{"compound": "clean Si(100)-p(2×2) with buckled dimers", "system": "one impact of a neutral 5 eV Cl atom, launched straight down at a 0 K slab, toward a spot 0.1 Å from the highest Si atom, on a line 0.10 Å from a top Si and 1.82 Å from another Si 1.4 Å below the top, depths counted down from the highest host atom, negative values lying above it", "method": "r²SCAN molecular dynamics", "remark": "one trajectory, not a mean", "kinetic energy of the target slab 1.3 fs into the simulation [eV]": 0.00, "kinetic energy of the target slab 12.4 fs into the simulation [eV]": 0.01, "kinetic energy of the target slab 22.8 fs into the simulation [eV]": 0.06, "kinetic energy of the target slab 32.3 fs into the simulation [eV]": 0.12, "kinetic energy of the target slab 38.6 fs into the simulation [eV]": 2.46, "kinetic energy of the target slab 67.6 fs into the simulation [eV]": 4.95}
{"compound": "bare (100) face of W", "system": "one impact of a neutral 8 eV He atom, normal incidence, impact parameters 0.70 Å to top-layer W and 1.57 Å to W at depth 1.5 Å, slab at 0 K, depth measured from the topmost host atom, positive inward", "method": "r²SCAN molecular dynamics", "remark": "one trajectory, not a mean", "kinetic energy of the target slab 96.1 fs into the simulation [eV]": 0.13}
{"compound": "clean monoclinic HfO2(-111) surface", "system": "one impact of a neutral 25 eV Ar atom, normally incident, aimed 0.83 Å from O at depth 1.0 Å and 1.46 Å from Hf at depth 1.5 Å, substrate temperature 0 K, depths relative to the highest substrate atom, negative above it", "method": "r²SCAN molecular dynamics", "remark": "one trajectory, not a mean", "kinetic energy of the target slab 37.7 fs into the simulation [eV]": 8.61, "kinetic energy of the target slab 53.6 fs into the simulation [eV]": 9.03, "kinetic energy of the target slab 78.8 fs into the simulation [eV]": 8.83, "kinetic energy of the target slab 102.8 fs into the simulation [eV]": 7.97, "kinetic energy of the target slab 144.8 fs into the simulation [eV]": 7.51, "kinetic energy of the target slab 165.8 fs into the simulation [eV]": 6.91}
{"compound": "bare (111) face of Pt", "system": "one impact of a neutral 4 eV Xe atom, 45° off-normal incidence, aimed along a line 0.44 Å from one top-layer Pt atom and 1.89 Å from another, substrate temperature 0 K, depths relative to the highest substrate atom, negative above it", "method": "r²SCAN molecular dynamics", "remark": "one trajectory, not a mean", "kinetic energy of the target slab 167.4 fs into the simulation [eV]": 0.55, "kinetic energy of the target slab 173.4 fs into the simulation [eV]": 0.60, "kinetic energy of the target slab 245.4 fs into the simulation [eV]": 0.45, "kinetic energy of the target slab 281.4 fs into the simulation [eV]": 0.45, "kinetic energy of the target slab 317.4 fs into the simulation [eV]": 0.59, "kinetic energy of the target slab 389.4 fs into the simulation [eV]": 0.77}
{"compound": "Cl/Si0.5Ge0.5(100)-(2×1) at a coverage of 1 Cl per dimer atom", "system": "one impact of a neutral 25 eV Ar atom, incident along the normal, aimed at a point 0.1 Å from the middle of the widest gap between the top atoms, on a line that passes 1.85 Å from Ge 1.2 Å below the top and 0.23 Å from Ge 2.5 Å below the top, slab at 0 K, depths below the host's highest atom, negative above it", "method": "r²SCAN molecular dynamics", "remark": "one trajectory, not a mean", "kinetic energy of the target slab 1.2 fs into the simulation [eV]": 0.00, "kinetic energy of the target slab 7.1 fs into the simulation [eV]": 0.00, "kinetic energy of the target slab 13 fs into the simulation [eV]": 0.00, "kinetic energy of the target slab 19 fs into the simulation [eV]": 0.02, "kinetic energy of the target slab 25 fs into the simulation [eV]": 0.08, "kinetic energy of the target slab 31.1 fs into the simulation [eV]": 0.17}
{"compound": "amorphous SiO2 (1.4 free OH nm⁻²)", "system": "one impact of a neutral 50 eV Ar atom, incident at 30° from the normal, on a line that passes 1.84 Å from O 1.0 Å below the top and 1.53 Å from O 2.8 Å below the top, slab at 0 K, depths below the host's highest atom, negative above it", "method": "r²SCAN molecular dynamics", "remark": "one trajectory, not a mean; a learned potential made the glass", "kinetic energy of the target slab 0.8 fs into the simulation [eV]": 0.00, "kinetic energy of the target slab 5 fs into the simulation [eV]": 0.00, "kinetic energy of the target slab 9.2 fs into the simulation [eV]": 0.01, "kinetic energy of the target slab 13.4 fs into the simulation [eV]": 0.13, "kinetic energy of the target slab 17.7 fs into the simulation [eV]": 0.65, "kinetic energy of the target slab 22.1 fs into the simulation [eV]": 1.03}
{"compound": "(0001) face of graphite", "system": "one impact of a neutral 36 eV Ar atom, incident along the normal, aimed at a point 0.1 Å from the highest C atom, on a line that passes 0.10 Å from C at the top and 1.36 Å from C at the top, slab at 0 K, depths below the host's highest atom, negative above it", "method": "r²SCAN molecular dynamics", "remark": "one trajectory, not a mean", "kinetic energy of the target slab 1 fs into the simulation [eV]": 0.00, "kinetic energy of the target slab 5.9 fs into the simulation [eV]": 0.00, "kinetic energy of the target slab 10.9 fs into the simulation [eV]": 0.05, "kinetic energy of the target slab 16.2 fs into the simulation [eV]": 1.10, "kinetic energy of the target slab 21.7 fs into the simulation [eV]": 7.54, "kinetic energy of the target slab 24.6 fs into the simulation [eV]": 12.67}
{"compound": "monolayer MoS2", "system": "one impact of a neutral 5 eV H atom, incident along the normal, aimed at a point 0.1 Å from the highest Mo atom, on a line that passes 1.77 Å from S at the top and 1.80 Å from S at the top, slab at 0 K, depths below the host's highest atom, negative above it", "method": "r²SCAN molecular dynamics", "remark": "one trajectory, not a mean", "kinetic energy of the target slab 12.3 fs into the simulation [eV]": 0.22, "kinetic energy of the target slab 14.5 fs into the simulation [eV]": 0.24, "kinetic energy of the target slab 16.6 fs into the simulation [eV]": 0.24, "kinetic energy of the target slab 18.7 fs into the simulation [eV]": 0.22, "kinetic energy of the target slab 20.8 fs into the simulation [eV]": 0.19, "kinetic energy of the target slab 22.9 fs into the simulation [eV]": 0.16}
{"compound": "bare (111) face of Cu", "system": "one impact of a neutral 25 eV Ar atom, launched straight down at a 0 K slab, toward a spot 0.1 Å from the highest Cu atom, on a line 0.10 Å from a top Cu and 1.36 Å from another Cu 2.1 Å below the top, depths counted down from the highest host atom, negative values lying above it", "method": "r²SCAN molecular dynamics", "remark": "one trajectory, not a mean", "kinetic energy of the target slab 46.7 fs into the simulation [eV]": 11.08, "kinetic energy of the target slab 62.3 fs into the simulation [eV]": 14.36, "kinetic energy of the target slab 78.6 fs into the simulation [eV]": 10.13, "kinetic energy of the target slab 94.9 fs into the simulation [eV]": 10.54, "kinetic energy of the target slab 135.6 fs into the simulation [eV]": 5.82, "kinetic energy of the target slab 176.7 fs into the simulation [eV]": 5.32}